Within LDA, wurtzite GaN with Mg on 4.17% of the cation sites and Sn on 4.17% of the cation sites (stress-free, one quasi-random Ga44Mg2Sn2N48 cell, single domain) (remark: the same calculation in r2SCAN+rVV10 missed its lab check) is found to have a piezoelectric constant d33 of 3.2 pm/V, a piezoelectric constant d31 of -1.7 pm/V, a piezoelectric constant d15 of -3.7 pm/V and a piezoelectric constant d33,f of a clamped film (along c) of 2.30 pm/V.

Within ωB97X-D3(BJ), gaseous As(OEt)2 (name: diethoxoarsenic) is found to have a Hirshfeld charge on the As atom of 0.29 e, a Hirshfeld charge on each ethoxo ligand of -0.15 e, a Hirshfeld spin population on the As atom of 0.81 and a Hirshfeld spin population on each ethoxo ligand of 0.09.

the gas-phase ion-pair formation e⁻ + Ta(NtBu)(NEt2)2 → Ta(NtBu)(NEt2)⁻ + NEt2⁺ (rearranged) + e⁻ was studied in PBE0-D3(BJ)//ωB97X-D3(BJ) (remark: not checked against measurements), where its thermochemical threshold energy at 0 K equals 8.51 eV.

An O atom (bonded to 1 In and 2 Ga; 3.79 Å from the defect) at an O vacancy holding two H (charge +2; as one H on metal and a hydroxyl; the missing O was bonded to 2 In, 1 Ga and 1 Zn; nearest metals Ga at 1.7 Å, Zn at 2.0 Å, In at 2.6 Å, In at 2.9 Å and Ga at 3.1 Å) in low-density amorphous InGaZnO4 (5.53 g/cm³) was studied in r2SCAN (remark: not checked against measurements; a learned potential made the glass; without the cell's charged background, about 0.2 eV higher per unit of positive charge; with the core hole its sign may differ), where its initial-state O 1s binding-energy shift (relative to its element's mean in the defect-free film) equals -0.24 eV and its initial-state O 1s binding-energy shift (relative to the same atom without the defect) equals -0.14 eV.

N on O's site next to Si on Hf's site in monoclinic HfO2 (space group P21/c) (charge +2, spin 1/2, on the O site with 3 Hf at a mean 2.08 Å, about C1 symmetry, nucleus: O with 1 N at 1.36 Å and 2 Hf at 2.07 to 2.18 Å, 1.36 Å from the atom with the most spin) was studied in HSE06, where its isotropic ¹⁷O hyperfine coupling a equals -19.1 MHz, its axial ¹⁷O hyperfine coupling b (A∥ = a + 2b) equals -31.6 MHz, its quadrupole coupling eQVzz/h of ¹⁷O equals -11.0 MHz, its field-gradient asymmetry η equals 0.13, its net spin on the atom (in its Voronoi cell) equals 0.172 electrons and its net s spin on the atom (in its PAW sphere) equals 0.003 electrons.

Within r²SCAN-D4//ωB97X-D3(BJ), the gas-phase dipolar dissociation HfCl3(NSi2H6) + e⁻ → HfCl3⁻ + NSi2H6⁺ (rearranged) + e⁻ (remark: not checked against measurements) is found to have a thermochemical threshold energy at 0 K of 9.72 eV.

the GeCl2(OH) + Cl⁺ dissociation channel of isolated GeCl3(OH)⁺ was studied in ωB97M-V//ωB97X-D3(BJ) (remark: not checked against measurements), where its dissociation energy at 0 K equals 5.63 eV.

Within HSE06 on r²SCAN geometries, an In atom (bonded to 5 O; 3.78 Å from the defect) at an O vacancy holding one H (charge -1; as H on metal; the missing O was bonded to 1 In and 2 Ga; nearest metals In at 1.6 Å, Ga at 1.7 Å, Ga at 2.0 Å, Zn at 3.4 Å and In at 3.8 Å) in amorphous In-Ga-Zn oxide (In:Ga:Zn = 1:2:1) (remark: such values missed their lab check, which had only other elements; a learned potential made the glass; metals trap two of the electrons, and in HSE06 such forms are almost never as stable as charge +1) is found to have a quadrupole coupling C_Q of ¹¹⁵In of -262 MHz.

Within LDA, Al-doped tetragonal HfO2 (P42/nmc, 6.25% cation substitution, 1.56% of O sites vacant for charge compensation) with dopants sequentially filling adjacent cation planes perpendicular to the b axis of the polar phase (Hf30Al2O63 periodic cell, no epitaxial constraint, relaxed lattice) (remark: not checked against measurements) is found to have a shortest edge of the pseudocubic cell of 4.999 Å, a middle edge of the pseudocubic cell of 5.000 Å and a longest edge of the pseudocubic cell of 5.077 Å.

gas-phase silyl group transfer between Zn(C2H5)2 and SiH4 producing Zn(C2H5)(SiH3) and C2H6 was studied in transition-state theory with Eckart tunneling on PW6B95-D3(BJ)//ωB97X-D3(BJ) (remark: not checked against measurements), where its log10 of the rate constant in cm³ molecule⁻¹ s⁻¹ (100 °C, high-pressure limit) equals -35.1, its log10 of the rate constant in cm³ molecule⁻¹ s⁻¹ (200 °C, high-pressure limit) equals -30.5, its log10 of the rate constant in cm³ molecule⁻¹ s⁻¹ (300 °C, high-pressure limit) equals -27.4 and its log10 of the rate constant in cm³ molecule⁻¹ s⁻¹ (400 °C, high-pressure limit) equals -25.2.

Within LDA, wurtzite Al0.83Sc0.17N containing 2.08 at.% indium relative to total cations (cell relaxed to zero stress, single Al39Sc8InN48 SQS, all units switched together via the layered hexagonal phase) (remark: not checked against measurements) is found to have a switching barrier of 124.2 meV per formula unit, an energy of the reversed state relative to the start, with the dopants left in place of 1.3 meV per formula unit and a spontaneous polarization (half the charge switched along c) of 124.7 μC/cm².

Within r²SCAN + a Boltzmann size-effect model, the Li-Pt compound LiPt (space group P-6m2) ((10-11) surface orientation, in-plane transport direction orthogonal to [-12-10], no grain boundaries, purely diffuse surface scattering) (remark: not checked against measurements; its bulk resistivity comes from a calculation that missed its lab check) is found to have a thin-film resistivity at 295 K (5 nm thick) of 33.2 μΩ cm, a thin-film resistivity at 295 K (10 nm thick) of 22.5 μΩ cm and a thin-film resistivity at 295 K (20 nm thick) of 16.5 μΩ cm.